Boltzmann equation in r²SCAN, with Ge's mass set to 28.1 run on orthorhombic MgGeN2, temperature: 300, mass of: Ge, mass: 28.1 finished: mean lattice thermal conductivity at 300 K by the Boltzmann equation in r2SCAN, with one element's mass changed = 77.21 W/(m K), lattice thermal conductivity in its best direction at 300 K by the Boltzmann equation in r2SCAN, with one element's mass changed = 78.48 W/(m K), lattice thermal conductivity in its worst direction at 300 K by the Boltzmann equation in r2SCAN, with one element's mass changed = 76.47 W/(m K), ratio of the best direction's lattice thermal conductivity to the worst's at 300 K by the Boltzmann equation in r2SCAN, with one element's mass changed = 1.03, mean lattice thermal conductivity with one isotope of each element at 300 K by the Boltzmann equation in r2SCAN, with one element's mass changed = 83.28 W/(m K), mean width of the phonons, as a share of their frequency, at 300 K by the Boltzmann equation in r2SCAN, with one element's mass changed = 0.35 %
HSE06 run on cation-ordered orthorhombic ZnTiN2 finished: formation energy = -0.97 eV per atom
r2SCAN run on Ho5AsS5 (C2/m) (remark: 4f moments left out) finished: net magnetic moment = 0.00 μB per atom
r2SCAN run on Sr3Ir4Ga4 (I-43m) finished: bulk modulus = 109 GPa
G0W0 from r²SCAN, before the exciton run on ordered Mg0.5Zn0.5Se (P-4m2) finished: computed band gap by G0W0, before the exciton = 3.54 eV
r²SCANh run on TiTaSbO6 (P-1) finished: volume = 12.2 Å³ per atom
r2SCAN run on Dy2NiAs2 (P63/mmc), (10-12) surface, no spin finished: work function = 2.77 eV
r²SCAN, with independent particles run on HfNbC2 (R-3m) finished: film's extinction coefficient k at 365 nm = 1.97, film's refractive index n at 365 nm = 3.15
Boltzmann equation in the hybrid HSE06 run on Ca2ScSbO6 (P21/c), temperature: 300 finished: mean lattice thermal conductivity at 300 K by the Boltzmann equation in HSE06 = 6.70 W/(m K), lattice thermal conductivity in its worst direction at 300 K by the Boltzmann equation in HSE06 = 6.48 W/(m K), ratio of the best direction's lattice thermal conductivity to the worst's at 300 K by the Boltzmann equation in HSE06 = 1.09, mean width of the phonons, as a share of their frequency, at 300 K by the Boltzmann equation in HSE06 = 1.89 %, share of the lattice thermal conductivity that is tunnelling between modes at 300 K by the Boltzmann equation in HSE06 = 8.08 %
HSE06 run on CrSeCl (Pmmn) finished: computed least direct gap = 1.27 eV
r²SCAN+rVV10 run on LiSmTe2 (R-3m) finished: bulk modulus = 36 GPa
Eliashberg theory (on r²SCAN's linear response, with PBEsol's spin-orbit correction) run on PtSbSe (P213) finished: product of λ and the phonons' mean square energy = 123 meV², logarithmic mean energy of the phonons that couple in r2SCAN, with any correction for spin-orbit coupling = 12.6 meV
PBEsol run on Zr5Al2C3 (R-3m) finished: resistivity at 300 K of a square wire 8 nm wide = 27.9 μΩ cm
Meep, on r²SCAN with the gap of HSE06 run on wolframite-type MnMoO4 (P2/c) finished: wire grid's extinction ratio at 365 nm = 16.8 dB, wire grid's transmittance at 365 nm = 68 %
AMSET without the carriers' screening of phonons (r²SCAN's bands fitted to HSE06's, with spin-orbit coupling) run on ordered Hg0.25Zn0.75Te (I-42m), temperature: 600, bands: hse06, carriers: electrons, doping: 19 finished: Seebeck coefficient with 10¹⁹ electrons per cm³ at 600 K by AMSET = -129 μV/K
Boltzmann equation in r²SCAN+rVV10 run on In5SnSb3Te (P1) (remark: without scattering by electrons) finished: ratio of the best direction's lattice thermal conductivity to the worst's at 300 K by the Boltzmann equation in r2SCAN = 1.04, lattice thermal conductivity in its worst direction at 300 K by the Boltzmann equation in r2SCAN = 5.55 W/(m K), mean lattice thermal conductivity at 300 K by the Boltzmann equation in r2SCAN = 5.67 W/(m K), mean lattice thermal conductivity in r2SCAN with dispersion forces at 300 K in grains of 20 nm = 1.37 W/(m K)